Simulation summary

initially bare cubic TaN(100), then modified (N replaced by O: 5.2 per nm²), recoil ejection of N from the surface, one trajectory with 11.41 eV imparted along the outward normal to N lying 2.38 Å below the uppermost atom and held to the surface by 4 N-Ta bonds, 0.77 nm² surface cell at 0 K / r²SCAN molecular dynamics / out-of-plane kinetic energy of the nitrogen atom at 4.39 fs: 9.99 eV / out-of-plane kinetic energy of the nitrogen atom at 9.15 fs: 7.67 eV / out-of-plane kinetic energy of the nitrogen atom at 14.41 fs: 5.26 eV / out-of-plane kinetic energy of the nitrogen atom at 20.74 fs: 2.86 eV / out-of-plane kinetic energy of the nitrogen atom at 30.18 fs: 1.61 eV / out-of-plane kinetic energy of the nitrogen atom at 42.77 fs: 1.11 eV